Calculated properties

[dielectric-dependent range-separated hybrid r2SCAN] an adatom of Cr on free-standing monolayer phosphorene (remark: the same atoms are lower as another defect; such values missed their lab check): (+/0) CTL above the VBM = 1.09 eV, (+/0) CTL below the CBM = 1.06 eV, defect level ε(+1/0) with respect to the vacuum level = -4.67 eV
[rev-vdW-DF2] Sc substituting for one Ni atom at a depth of 1.4 Å in Al-terminated NiAl(100) (remark: this method missed its lab check on pure metals; metastable, as a structure with a displaced host atom lies lower): segregation energy E_seg with respect to the same type of site at a depth of 4.3 Å (negative if this site is favoured) = -0.79 eV
[hybrid DFT (HSE06)] alpha-quartz GeO2 (P3_121), copper interstitial (remark: a lower state may be missing; a less sure level; may be too deep; less sure for a partly filled d or f shell; the host's gap may be too narrow; this method missed its lab check): (+/0) CTL below the CBM = 0.04 eV
[TASK on r2SCAN geometries] tin-doped cubic BN (space group F-43m), 6.25% B-site substitution, 5.3×10²¹ cm⁻³, periodic charge-neutral doping, pristine r2SCAN lattice constants, SOC not included (remark: not checked against measurements; the mass is rough, as the band is strongly mixed): doped-to-undoped band velocity ratio at the Fermi surface, corrected for supercell band folding = 0.80
[PBEsol on r2SCAN geometries] WSi2 (I4/mmm), antimony-for-silicon substitution, rich limits from the elemental reference phases or the onset of spontaneous vacancy formation, neglecting secondary compound phases (remark: not checked against measurements; may not be converged with the cell's size): defect formation energy of dissolved Sb, W-rich chemical potentials, bulk Sb reference = 2.00 eV, defect formation energy of dissolved Sb, Si-rich chemical potentials, bulk Sb reference = 2.67 eV
[harmonic transition-state theory on optB88-vdW//rev-vdW-DF2] Ir(CH2CH)(C2H4)(ads) → Ir(C2H4)(ads) + CH2CH(ads) on Ir(100) (remark: the same calculation in rev-vdW-DF2 missed its lab check on barriers): log10(k_1/s⁻¹), forward step, T = 200 °C = 9.6, log10(k_1/s⁻¹), forward step, T = 300 °C = 10.1, log10(k_1/s⁻¹), forward step, T = 400 °C = 10.5, log10 of the backward rate constant in site⁻¹ s⁻¹ at 300 °C and unit coverages = 8.2
[binary-encounter-Bethe (BEB) theory on G0W0 levels//ωB97X-D3(BJ)] gaseous SeCl(NHMe), name: chloro(methylamido)selenium (remark: not checked against measurements): total electron impact ionisation cross-section at 10 eV = 0.221 Å², total electron impact ionisation cross-section at 12 eV = 0.911 Å², total electron impact ionisation cross-section at 15 eV = 2.63 Å², total electron impact ionisation cross-section at 20 eV = 5.70 Å², total electron impact ionisation cross-section at 30 eV = 9.85 Å², total electron impact ionisation cross-section at 50 eV = 13.0 Å²
[rev-vdW-DF2] reaction Rh(hfac)(CO)2* → Rh(CO)2* + hfac* on Rh(211) precovered with 11.2 B per nm², 1.78 nm² cell, hfac: hexafluoroacetylacetonate (remark: the surface itself rearranges; DFT didn't follow the whole path): d_TS(Rh-O), breaking bond = 3.37 angstrom, transition-state imaginary-mode wavenumber with immobile slab atoms, sign dropped = 33 cm⁻¹, Q_ads^TS (Bader, net) = -1.15 e, ZPE difference between transition state and initial state = -0.02 eV